- GdTa3O9 (space group Pnma): r2SCAN log-log slope of magnetic moment versus volume 0.02, hydrostatic bulk modulus 183 GPa
- Ti3Ta (space group Imm2): r2SCAN log-log slope of magnetic moment versus volume 5.67, hydrostatic bulk modulus 126 GPa